| Crystal | Space group | System | Theory | Remark | Density of states within about 0.2 eV of the Fermi energy [states/eV per atom] |
|---|---|---|---|---|---|
| rhombohedral HfSnS2(10-10) slab | R-3m, rhombohedral | 10.0 Å thin film | GGA-PBEsol | doubtful | 0.373 |
| orthorhombic Pd3Au4(010) slab | Immm, orthorhombic | 3.9 Å thin film | MS0 | - | 0.637 |